compound, symmetry, system, method, remark, result
zinc-blende SiGe, F-43m, "Au on Si's site, an ordered alloy, net spin 0 μB at charge -1 and 1 μB at charge -2", DFT-HSE06, the spin is unsure; the same atoms are lower as another defect; such values missed their lab check, emission FWHM at 0 K for hole capture in charge state -2 0.09 eV
α-Al2O3, "R-3c, #167", "In incorporated on the Al sublattice, total magnetization (μB): 1 for q = -1, 0 for q = -2", DD-r2SCAN, one charge is never the lowest (negative U); such values missed their lab check, emission FWHM at 0 K for hole capture in charge state -2 0.69 eV
wurtzite GaN, P63mc, "B on Ga's site next to Li on Ga's site, net spin 1 μB at charge +1 and 0 μB at charge 0, in a metastable form at charge 0", HISS, the same atoms are lower as another defect; such values missed their lab check, luminescence band width at 0 K for capture of an electron by the defect with charge +1 0.39 eV; emission FWHM at 0 K for hole capture in charge state 0 0.46 eV
4H-SiC, P63mc, "Mg on Si's site next to interstitial C, on the quasi-cubic site of Si, net spin 1 μB at charge -1 and 0 μB at charge -2", DFT-HSE06, such values missed their lab check, emission FWHM at 0 K for hole capture in charge state -2 0.46 eV
β-Si3N4, "P63/m, #176", "N-site vacancy complexed with C incorporated on the N sublattice, at N sites with 3 Si neighbors (average 1.74 Å) and 3 Si neighbors (average 1.74 Å), spin moment 1 μB in the -1 charge state and 0 μB in the -2 charge state, with the -1 charge state in a metastable structure", DFT-HSE06, the pair isn't bound at some charges; such values missed their lab check, luminescence band width at 0 K for capture of an electron by the defect with charge -1 0.57 eV; emission FWHM at 0 K for hole capture in charge state -2 0.57 eV
BN, F-43m, "Mg on B's site, net spin 2 μB at charge +1 and 1 μB at charge 0", DFT-r2SCAN, one charge would lose its carrier to a band; depends on the cell's size; such values missed their lab check, luminescence band width at 0 K for capture of an electron by the defect with charge +1 0.39 eV
HfO2, Pca21, "W on Hf's site, net spin 1 μB at charge +1 and 2 μB at charge 0", DFT-r2SCAN, such values missed their lab check, luminescence band width at 0 K for capture of an electron by the defect with charge +1 0.52 eV; emission FWHM at 0 K for hole capture in charge state 0 0.51 eV
cubic Y2O3, Ia-3, "vanadium (V, which isn't a vacancy) on Y's site, on the Y site with 6 O neighbours at a mean 2.28 Å, net spin 0 μB at charge +2 and 1 μB at charge +1", DFT-r2SCAN, such values missed their lab check, luminescence band width at 0 K for capture of an electron by the defect with charge +2 0.56 eV